Computed values

monoclinic UNa5O6 (space group C2/m) | r²SCAN | net magnetization 0.08 μ_B/atom
triclinic C16H14N2O2S (space group P-1) | r2SCAN+rVV10 | mh* (9° from a) 7.4 m₀ | hole effective mass mh* at 20° from the b* axis 13 m₀
monoclinic NaRb2BP2 (space group C2/m) | HSE | computed bandgap energy 2.51 eV
monoclinic CoHf2Si2 (space group C2/m) | r²SCAN | ρλ product along the least favorable axis 63.8 ×10⁻¹⁶ Ω m²
monoclinic PdSr2Br (space group P21/m) | r2SCAN+rVV10 | ε2 at 0.5 eV excluding the intraband (Drude) term 31 | ε2 at 0.75 eV excluding the intraband (Drude) term 14 | ε2 at 1 eV excluding the intraband (Drude) term 8.1 | ε2 at 1.25 eV excluding the intraband (Drude) term 8.3 | ε2 at 1.5 eV excluding the intraband (Drude) term 5.8 | ε2 at 2 eV excluding the intraband (Drude) term 5.8
tetragonal NbTl2Br4F2 (space group I4/mmm) | r2SCAN+rVV10 shifted to the HSE06 gap | refractive index for 589 nm light polarised normal to the c axis 2.21 | nc(589 nm) 2.10
orthorhombic La4SbTeSe2 (space group Imma) | r2SCAN+rVV10 | mean imaginary part of the interband dielectric function from 800 to 2500 nm 9.3
trigonal Ta2MgRa3O9 (space group P-3m1) | r²SCAN | main component Vzz of the EFG tensor at Mg -0.13 ×10²¹ V/m² | magnesium electric field gradient (EFG) asymmetry parameter 0.00 | Mg quadrupolar coupling magnitude 0.624 MHz | highest-frequency Mg NQR line 0.187 MHz | main component Vzz of the EFG tensor at Ta 3.26 ×10²¹ V/m² | tantalum electric field gradient (EFG) asymmetry parameter 0.00
rhombohedral Ta3Ti4HfN8 (space group R-3m) | r²SCAN | real permittivity ε′ at 633 nm -18 | ε″(633 nm) 3.9
AgPdZr2F11 (space group C2/m) | r2SCAN shifted to the HSE06 gap | refractive index extrapolated to infinite wavelength 1.56 | ion-clamped dielectric constant 2.42 | real part of the complex refractive index at 589 nm 1.58 | long-wavelength Δn 0.060 | birefringence at 589 nm 0.080 | V-number 28
La2GeSe (space group Pmmn) | r2SCAN+rVV10 | La 5d PDOS per atom integrated over occupied states 2.0 | La 4f PDOS per atom integrated over occupied states 0.1 | centroid of the occupied La 4f PDOS (EF = 0) -1.41 eV | Ge 4s PDOS per atom integrated over occupied states 1.4 | centroid of the occupied Ge 4s PDOS (EF = 0) -7.11 eV | Ge 4p PDOS per atom integrated over occupied states 3.1
tetragonal RhNi6W (space group I4/mmm) | r²SCAN | L* 84 | a* 1 | CIELAB b* (+ yellow, − blue) 1 | CIE 1976 a,b chroma 1
Rb3Cu2Br2Cl5 (space group I4/mmm) | r2SCAN+rVV10 | computed bandgap energy 0.00 eV
La3Pd2Zn2Si4 (space group Immm) | r²SCAN | main component Vzz of the EFG tensor at Pd 0.87 ×10²¹ V/m² | palladium electric field gradient (EFG) asymmetry parameter 0.27 | Pd quadrupolar coupling magnitude 13.9 MHz | highest-frequency Pd NQR line 4.10 MHz | main component Vzz of the EFG tensor at Zn 3.08 ×10²¹ V/m² | zinc electric field gradient (EFG) asymmetry parameter 0.30
Ba2SnO2Se2 (space group I4/mmm) | r²SCAN | energy separation between the two highest valence bands 0.00 eV
tetragonal HgAg2Cl4 (space group I-42m) | r2SCAN+rVV10 shifted to the HSE06 gap | refractive index extrapolated to infinite wavelength 1.94 | ion-clamped dielectric constant 3.76 | real part of the complex refractive index at 589 nm 2.03 | long-wavelength Δn 0.048 | birefringence at 589 nm 0.045 | threshold energy for direct absorption of 1 per micrometer 2.56 eV
orthorhombic BiCa4NSe (space group Cmcm) | r2SCAN+rVV10 | Se 4p PDOS per atom integrated over occupied states 5.4 | mean energy of the filled selenium 4p states measured from the valence band edge -3.19 eV
orthorhombic Al3FeSi2 (space group Pbcn) | r²SCAN | Fe 3d PDOS per atom integrated over occupied states 7.2 | centroid of the occupied Fe 3d PDOS (EF = 0) -2.03 eV | Al 3p PDOS per atom integrated over occupied states 2.1 | centroid of the occupied Al 3p PDOS (EF = 0) -4.80 eV | Si 3p PDOS per atom integrated over occupied states 2.8 | centroid of the occupied Si 3p PDOS (EF = 0) -4.17 eV
orthorhombic LaSe2F (space group Imma) | HSE | computed bandgap energy 0.00 eV
tetragonal AlZn4Ca2Si3 (space group P-4m2) | r²SCAN | Ca-3d N(EF) per eV per Ca atom 0.19 | Zn-3d N(EF) per eV per Zn atom 0.012 | Al-3p N(EF) per eV per Al atom 0.24 | Si-3p N(EF) per eV per Si atom 0.25
orthorhombic In2S3 (space group Fddd) | r²SCAN | average Bader volume of In 15.2 Å^3 | average Bader volume of S 28.2 Å^3
monoclinic MgAg2SiSe3S (space group Cm) | r²SCAN | ∂Eg/∂p 55.4 meV/GPa | computed V(dE_g/dV) -3.08 eV | computed volume deformation potential of the minimum direct band gap -2.81 eV | K 55.7 GPa
orthorhombic Cr2YC2 (space group Fddd) | r²SCAN | main component Vzz of the EFG tensor at C -1.85 ×10²¹ V/m² | carbon electric field gradient (EFG) asymmetry parameter 0.59
triclinic CrMgLa2O6 (space group P-1) | HSE | computed Eg (direct) 2.45 eV
rhombohedral AlGeTe (space group R-3m) | r2SCAN+rVV10 shifted to the HSE06 gap | computed offset of the absorption onset above the band gap 0.52 eV | threshold energy for direct absorption of 10 per micrometer 2.80 eV | direct contribution to the absorption coefficient at 589 nm 6.1 per μm | photovoltaic efficiency limit of a 0.5 μm film from direct optical transitions 20.0 %
orthorhombic HfCu2Cs2Te4 (space group C222) | HSE | computed Eg (direct) 2.47 eV | computed Eg (with SOC) 1.96 eV | computed SOC-corrected minimum direct gap 2.39 eV
monoclinic Re3HS4 (space group C2/m) | HSE | computed Eg (direct) 2.29 eV | computed Eg (with SOC) 1.80 eV | computed SOC-corrected minimum direct gap 2.15 eV
Pt3RhTe8 (space group C2/m) | r2SCAN+rVV10 | volume-specific absorption cross-section σ_abs/V of a small sphere in H₂O (400–700 nm) 13 μm²/μm³ | volume-specific absorption cross-section σ_abs/V of a small sphere in H₂O (700–1350 nm) 3.8 μm²/μm³
hexagonal Mg18Ba5Si13 (space group P-62m) | r²SCAN | Ba 5p PDOS per atom integrated over occupied states 6.0 | centroid of the occupied Ba 5p PDOS (EF = 0) -13.93 eV | Si 3p PDOS per atom integrated over occupied states 4.3 | centroid of the occupied Si 3p PDOS (EF = 0) -2.53 eV
cubic Zn4Li3NaF12 (space group Im-3) | r²SCAN | main component Vzz of the EFG tensor at Na 0.00 ×10²¹ V/m² | main component Vzz of the EFG tensor at Li 0.31 ×10²¹ V/m² | lithium electric field gradient (EFG) asymmetry parameter 0.13 | Li quadrupolar coupling magnitude 0.303 MHz | highest-frequency Li NQR line 0.152 MHz | main component Vzz of the EFG tensor at Zn 0.26 ×10²¹ V/m²
Ba2MgSi2O7 (space group C2/c) | r²SCAN | stiffness coefficient c11 159 GPa | stiffness coefficient c12 50.5 GPa | stiffness coefficient c13 59.5 GPa | stiffness coefficient c22 128 GPa | stiffness coefficient c23 49.3 GPa | stiffness coefficient c33 142 GPa
rhombohedral BeZnSe2 (space group R3m) | HSE | computed bandgap energy 3.35 eV